DFT results

According to DD-PBE0 on HSE06 geometries, a nearest-neighbor Al(Hf)–Ta(Hf) pair in monoclinic hafnia (charge -1, spin 1/2, about C1 symmetry, nucleus: O with 1 Al at 2.10 Å, 2 Hf at 2.15 to 2.36 Å and 1 Ta at 2.23 Å, 2.23 Å from the atom with the most spin) has an isotropic ¹⁷O hyperfine coupling a of 0.36 MHz, an axial ¹⁷O hyperfine coupling b (A∥ = a + 2b) of -3.50 MHz, a quadrupole coupling eQVzz/h of ¹⁷O of 1.66 MHz and a net spin on the atom (in its Voronoi cell) of 0.031 electrons.